Calculated properties

1. Ca2SbS (R-3m): r2SCAN+rVV10 first-neighbor distance r(Ca–S) 2.84 Å, first-neighbor distance r(Ca–Sb) 3.19 Å
2. Cu12Al3Ge (P4/mmm): DFT-r2SCAN first-neighbor distance r(Cu–Al) 2.57 Å, NN Cu–Cu separation 2.57 Å, first-neighbor distance r(Cu–Ge) 2.58 Å
3. LaIn2GaI6 (R3, #146): r2SCAN+rVV10 first-neighbor distance r(La–I) 3.15 Å, first-neighbor distance r(Ga–I) 3.21 Å, first-neighbor distance r(In–I) 3.45 Å
4. C10H6Br2Cl4CuN2 (C2/c, #15): r2SCAN+rVV10 first-neighbor distance r(C–H) 1.08 Å, first-neighbor distance r(C–N) 1.34 Å, NN C–C separation 1.38 Å, first-neighbor distance r(C–Cl) 1.72 Å, first-neighbor distance r(C–Br) 1.89 Å, first-neighbor distance r(Cu–N) 1.99 Å
5. Fe2Rh4Pt3 (P-1, #2): DFT-r2SCAN NN Rh–Rh separation 2.63 Å, first-neighbor distance r(Fe–Rh) 2.65 Å, NN Pt–Pt separation 2.65 Å, first-neighbor distance r(Fe–Pt) 2.66 Å
6. FrZnBi (P-6m2, #187): r2SCAN+rVV10 first-neighbor distance r(Zn–Bi) 2.71 Å, first-neighbor distance r(Fr–Zn) 4.11 Å
7. Ba2Pt6GeSi (C2/m): DFT-r2SCAN first-neighbor distance r(Pt–Si) 2.42 Å, first-neighbor distance r(Pt–Ge) 2.53 Å, first-neighbor distance r(Ba–Pt) 3.16 Å
8. Nb4MnRh5 (P4/mmm, #123): DFT-r2SCAN first-neighbor distance r(Mn–Rh) 2.65 Å, first-neighbor distance r(Nb–Rh) 2.77 Å